Calculated properties

Formula, Symmetry, Theory, R at λ = 450 nm [%], R at λ = 550 nm [%], R at λ = 633 nm [%], R at λ = 650 nm [%]
NiAs-type NiBi, P63/mmc, r2SCAN meta-GGA, 55, 52, 60, 62
Y₄PtAl, "F4̄3m, No. 216", r2SCAN meta-GGA, 57, 56, 51, 50
BaAuZn₂Ga, "I4mm, No. 107", r2SCAN meta-GGA, 64, 67, 65, 64
SrY3In4, P4/mmm, r2SCAN meta-GGA, 64, 63, 59, 58